Crystal; Case; Theory; Remark; net Ir atom uptake per ALD cycle at 300 °C [atoms/nm²]
AB-type thermal ALD process for Ir on Ir(211) (A = Ir(C2H4)2Cp, B = O₂); doses: 10 Pa for 2 s then 100 Pa for 10 s, with 5 s purges; a mean-field microkinetic model on rev-vdW-DF2 (worse than guessing on published processes); "this model missed its lab check; every site acts as a step edge in the model; the precursor already loosens a ligand as it lands; the model has no sink for the precursor's carbon, so any that stays limits growth; self-limited growth"; 4.7